First-principles data

SiH3N(CH3)2* splitting into N(CH3)2* and SiH3* on the (112) facet of tetragonal WSi2, Si-terminated, with 9.6 CO per nm² preadsorbed, surface cell area 1.24 nm² by harmonic transition-state theory on RPBE//rev-vdW-DF2 (remark: the surface itself rearranges; the layer rearranges into a lower form than its reference; an adsorbed state may be short-lived; the layer has a lower arrangement that the search missed; counts from the reactant's rearranged layer; the top may be too high, as its layer is in a higher form than the reactant's; the search may have missed a lower arrangement of the layer; may include a further rebuilding of the surface; the layer is metastable; may be too fast, as any rise to the separated fragments isn't counted; the reactant is unbound in this method, so this means little) → log10 of the forward rate constant in s⁻¹ (200 °C) -8.0, log10 of the forward rate constant in s⁻¹ (300 °C) -4.6, log10 of the forward rate constant in s⁻¹ (400 °C) -2.3
hydroxylated rutile SnO2 (110) surface with terminal and bridging OH densities of 4.7 and 4.7 nm⁻² respectively, reaction OH* + HCOOH → O2CH* + H2O (surface group's replacement), 1.29 nm² surface cell by transition-state theory on ωB97M-V//r2SCAN+rVV10 (remark: not checked against measurements; sensitive to the slab's thickness) → log10 of the rate of crossing the barrier in s⁻¹ (from the gas at 1 Torr, per free site, 100 °C) -5.3, log10 of the rate of crossing the barrier in s⁻¹ (from the gas at 1 Torr, per free site, 200 °C) -4.1, log10 of the rate of crossing the barrier in s⁻¹ (from the gas at 1 Torr, per free site, 300 °C) -3.3, log10 of the rate of crossing the barrier in s⁻¹ (from the gas at 1 Torr, per free site, 400 °C) -2.7, log10 of the rate constant of crossing the barrier in s⁻¹ (from the adsorbed state, 100 °C) -2.8, log10 of the rate constant of crossing the barrier in s⁻¹ (from the adsorbed state, 200 °C) 0.4
Si3Ge (P-4m2) with a substitutional N concentration of 3.8×10²⁰/cm³ (1.04% of Si lattice sites), ordered alloy, neutral dopants in periodic images, 4 Si neighbours, cell of undoped host at r2SCAN, Cs, no SOC by LAK on r2SCAN geometries (remark: not checked against measurements; another form is close in energy, and other methods may prefer it) → energy of the conduction valley at 0.33 of the way from Γ to Z relative to the band edge (undoped host) 0.156 eV
H grain boundary diffusion along the Σ9 (221)[1-10] symmetric tilt boundary in fcc Cu by RPBE (remark: the same calculation in r2SCAN missed its lab check) → segregation energy from its most stable site in bulk Cu (negative if bound) -0.15 eV
monoclinic ZrO2 [P21/c], Ca on Zr's site next to a vacancy of O, charge -1, spin 1/2, on the O site with 3 Zr at a mean 2.09 Å, about C1 symmetry, nucleus: Zr with 7 O at 2.06 to 2.27 Å, 3.4 Å from the atom with the most spin by DD-PBE0 on HSE06 geometries (remark: not checked against measurements) → quadrupole coupling eQVzz/h of ⁹¹Zr -26.5 MHz
AlAs (aluminum arsenide) [F-43m], uniaxial tension along [100] superimposed on a constant hydrostatic pressure of 4 GPa, other stress components relaxed, stress and strain relative to the hydrostatic state by HSE06 on r2SCAN geometries (remark: not checked against measurements; a rough estimate, from a coarse k-mesh; in r2SCAN an instability sets in before the peak) → ideal tensile strength (estimated at r2SCAN's peak strain) 29.2 GPa
the reaction Ru(C2H5)Cl3* → Ru(C2H4)Cl3* + H* on Al/Ru-terminated RuAl(110) by optB88-vdW//rev-vdW-DF2 (remark: this method puts whole depositions too far uphill) → reaction energy (each species adsorbed separately) -0.18 eV
amorphous oxide with a metal composition of In:Ga:Zn = 1:4:1, O atom (bonded to 2 Ga and 1 Zn; 2.60 Å from the defect) at an O vacancy holding one H (charge -1; as H on metal; the missing O was bonded to 1 In and 2 Ga; nearest metals Ga at 1.8 Å, Ga at 2.0 Å, In at 2.5 Å, Zn at 3.3 Å and Ga at 3.4 Å) by LAK on r2SCAN geometries (remark: such values missed their lab check; a learned potential made the glass; it may ionize in a larger cell; metals trap two of the electrons, and in HSE06 such forms are almost never as stable as charge +1) → quadrupole coupling C_Q of ¹⁷O 5.03 MHz
gas-phase B(CH3)3 + OH → B(CH2)(CH3)2 + H2O abstraction transition state, on the S = 1/2 spin surface by ωB97X-D3(BJ) → C-H distance (breaking bond) 1.18 Å, C-H Mayer bond order (breaking bond) 0.72, O-H distance (forming bond) 1.43 Å, O-H Mayer bond order (forming bond) 0.29
Si–N bond cleavage in Si(NH2)3-NH2 (silicon nitride cluster model) via acid hydrolysis with aqueous H3O⁺, 6 additional explicit H₂O, etchant at 1 mol L⁻¹, associative reaction path by LC-ωPBE-D3(BJ)/SMD//B3LYP-D4 (remark: this method missed its lab check) → Gibbs energy of the reactant complex relative to the separated reactants (25 °C) -27.4 kJ/mol, Gibbs energy of the first transition state relative to the separated reactants (Si-O forms, 25 °C) -13.3 kJ/mol, Gibbs energy of the first intermediate relative to the separated reactants (adduct, 25 °C) -37.0 kJ/mol, Gibbs energy of the second intermediate relative to the separated reactants (adduct, 25 °C) -18.0 kJ/mol, Gibbs energy of the third intermediate relative to the separated reactants (adduct, 25 °C) -95.7 kJ/mol, Gibbs energy of the fourth transition state relative to the separated reactants (Si-N breaks, 25 °C) -52.4 kJ/mol
the reaction TaCp(CO)4* + H* → Ta(CO)4* + CpH* on N-terminated ε-TaN(10-11) by RPBE//rev-vdW-DF2 (remark: this method puts whole depositions too far uphill) → reaction energy (each species adsorbed separately) -1.18 eV
aqueous cleavage of the Si-P bond of Si(OH)3-PH2 (a cluster model of phosphorus-doped silicon) by F⁻, 3 additional explicit H₂O, etchant at 1 mol L⁻¹, associative reaction path by PBE0-D3(BJ)/SMD//B3LYP-D4 (remark: this method missed its lab check; the change with temperature is unreliable) → log10 of the Eyring rate per bond in s⁻¹ (80 °C, 1 mol/L of etchant) 5.2
otherwise H-covered GaN(0001), strained by −1.5% in its plane, reaction NH3(g) + CH3* → NH2* + CH4(g) (exchange with a surface group; the molecule's H atom bonds to the surface group's C atom, and the rest of the molecule stays on the surface) at a surface Ga atom, H on three top atoms in four, a neighbouring Ga bears H, 1.02 nm² cell by ωB97M-V//r2SCAN+rVV10 (remark: not checked against measurements) → activation barrier (from the adsorbed state) 1.68 eV, transition-state energy (relative to the separated reactants) -0.30 eV, reverse barrier (from the adsorbed products) 0.36 eV
InGaZnO4 in the R3m structure with 11.1% Mn occupancy of the Ga positions (dopant density 1.4×10²¹ cm⁻³), Ga and Zn ordered into separate layers, periodic impurities in the neutral charge state, lattice vectors from r2SCAN before doping, SOC off by TASK on r2SCAN geometries (remark: not checked against measurements) → dopant scattering potential for electrons (rms matrix element times cell volume, between states 0.73 Å⁻¹ apart and 1.51 eV from the band edge) 55 eV Å³
Ir (iridium) [Fm-3m], atomic C_ads on the (111) face, unreconstructed stepped (332) surface, 12.5 Å wide terraces, close-packed B steps with triangular microfacets, C adsorbed in fcc hollows at the terrace center every 8.1 Å parallel to the step, each bound to 3 terrace Ir by GGA-PBEsol → height above the unrelaxed terrace 1.08 Å, shortest C-Ir distance 1.94 Å
CH2 on Ru(0001) with 2.9 preadsorbed CH2CHCH2 per nm², surface cell area 1.02 nm² by RPBE//rev-vdW-DF2 (remark: the same calculation in rev-vdW-DF2 missed its lab check on clean surfaces) → formation energy (against CH4(g) and H2(g)) 1.23 eV, change in adsorption energy from the clean surface (positive if weaker) 0.29 eV
diamond (carbon), substitutional Y (YC), M_tot = 1 μ_B at q = 0, M_tot = 0 μ_B at q = -1 by DD-r2SCAN (remark: such values missed their lab check) → relaxation energy (charge 0, from the geometry of charge -1) 0.38 eV, Huang Rhys factor (charge 0, from the geometry of charge -1) 14, effective phonon energy (charge 0, along the 0/-1 configuration coordinate) 28 meV, relaxation energy (charge -1, from the geometry of charge 0) 0.43 eV, Huang Rhys factor (charge -1, from the geometry of charge 0) 23, effective phonon energy (charge -1, along the 0/-1 configuration coordinate) 18 meV
AlH(CH3)2* → Al(CH3)2* + H* on Al-precovered Al/Ir-terminated IrAl(110) (3.9 Al/nm²), surface cell area 1.02 nm² by optB88-vdW//rev-vdW-DF2 (remark: the same calculation in rev-vdW-DF2 missed its lab check on clean surfaces' barriers; the clean surface was searched harder than the layer; no saddle was found on the path; the clean surface's value is doubtful) → energy of the proposed path's top less that on the clean surface, both relative to the gas 0.91 eV
wurtzite AlN [P63mc], C on N's site next to a vacancy of Al, net spin 0 μB at charge -2 and 1 μB at charge -3, in a metastable form at charge -2 by DD-r2SCAN (remark: a lower electronic state was found; the pair isn't bound at some charges) → mass-weighted displacement ΔQ between the charge states (-2/-3) 1.34 amu^½ Å, largest displacement of an atom between the charge states (-2/-3) 0.14 Å
dissociation of SiHN(CH2CH(CH3)(O))(CH3)2* into dmap* and SiH* on the Ni(111) surface, dmap: 1-dimethylamino-2-propoxide by RPBE//rev-vdW-DF2 → activation barrier from the adsorbed reactant 0.13 eV
Pca2_1 ZrO2 (001) slab in vacuum (6 cation layers), polar direction c, 1×2 lateral cell, positive face capped with 2 OH⁻ and negative face with 2 H⁺, 2 Sc atoms on the Zr sublattice and 1 vacant O site per 53 Å² cell, dopants confined to the outermost cation layer of the negative-polarity face by r2SCAN on r2SCAN+rVV10 geometries (remark: not checked against measurements) → solution energy (taking up bixbyite Sc2O3 and giving off monoclinic ZrO2) -0.150 eV per Sc
interstitial H near the HfO2/GaN(0001) interface, N-face (000-1) GaN against HfO2, interface 2, 2.4 Å into the GaN, neighbours 1 N (charge +1) or 3 Ga (charge -1) by HISS (remark: one site in one model; shallow levels aren't counted; its depth differs with its charge) → stable charge with the Fermi level at the VBM of GaN 1 e, stable charge with the Fermi level at the CBM of GaN -1 e
F on O's site in amorphous Ga-Zn oxide (Ga:Zn = 5:1), Fermi level at the conduction band minimum, against ½F2 and ½O2 by r²SCAN (remark: a learned potential made the glass; not checked against measurements) → standard deviation over sites of the formation energy (charge +1) 0.39 eV, standard deviation over sites of the formation energy (charge -1) 0.42 eV
reaction Ti(CH3CH(CH3)O)4* + H* → Ti(CH3CH(CH3)O)3* + CH3CH(CH3)OH* on Si-terminated C54-TiSi2(111) precovered with 13.2 H per nm², surface cell area 1.82 nm² by rev-vdW-DF2 (remark: this method missed its lab check on clean surfaces' barriers; the surface itself rearranges; the layer rearranges into a lower form than its reference; the layer has a lower arrangement that the search missed; the layer rearranges into a higher form than its reference, and a lower one may exist; the search may have missed a lower arrangement of the layer; may include a further rebuilding of the surface; the barrier may be too low, as DFT didn't follow the whole path) → activation barrier from the separately adsorbed reactants 1.72 eV